Simulation summary

Formula	System	Functional	Remark	Result
Langmuir–Hinshelwood step MoF5* + H* → MoF4* + HF* on the (110) surface of Mo precovered with 10.7 H per nm²	surface cell area 1.12 nm²	harmonic transition-state theory on RPBE//rev-vdW-DF2	an adsorbed state may be short-lived; only an estimate, as no saddle converged; may be too fast, as any rise to the separated fragments isn't counted	log10 of the forward rate constant in s⁻¹ (200 °C, per site at unit coverages) -3.1; log10 of the forward rate constant in s⁻¹ (300 °C, per site at unit coverages) -0.1; log10 of the forward rate constant in s⁻¹ (400 °C, per site at unit coverages) 2.1
Langmuir–Hinshelwood step CH3OH* + F* → CH3O* + HF* on the (211) surface of Ir precovered with 12.8 F per nm²	surface cell area 1.09 nm²	harmonic transition-state theory on RPBE//rev-vdW-DF2	the layer rearranges into a higher form than its reference, and a lower one may exist	log10 of the forward rate constant in s⁻¹ (200 °C, per site at unit coverages) -3.1; log10 of the forward rate constant in s⁻¹ (300 °C, per site at unit coverages) -0.3; log10 of the forward rate constant in s⁻¹ (400 °C, per site at unit coverages) 1.7
the reaction Rh(acac)(CO)2* → Rh(CH3C(O)CHC(CH2)O)(CO)2* + H* on Rh(111) precovered with 5.1 C2H5 per nm²	1.57 nm² cell, acac: acetylacetonate	harmonic transition-state theory on r2SCAN+rVV10//rev-vdW-DF2	the same calculation in rev-vdW-DF2 missed its lab check on clean surfaces' barriers; the barrier may be too high, as the path starts above the reactants' lowest state; the slab's lower magnetic state isn't used; may be too fast, as any rise to the separated fragments isn't counted	log10 of the forward rate constant in s⁻¹ (200 °C) -8.5; log10 of the forward rate constant in s⁻¹ (300 °C) -4.9; log10 of the forward rate constant in s⁻¹ (400 °C) -2.3; log10 of the reaction probability per collision from the gas (300 °C, if the layer doesn't block it) -5.3
transfer of one oxygen atom from HCHO* to the surface, leaving CH2*, on Ru(0001) initially covered with 1.9 Cp rings/nm²	surface cell area 1.59 nm²	harmonic transition-state theory on rev-vdW-DF2	this method missed its lab check on clean surfaces' barriers	log10 of the forward rate constant in s⁻¹ (200 °C) 3.1; log10 of the forward rate constant in s⁻¹ (300 °C) 4.9; log10 of the forward rate constant in s⁻¹ (400 °C) 6.1; log10 of the backward rate constant in s⁻¹ (300 °C, per site at unit coverages) -3.7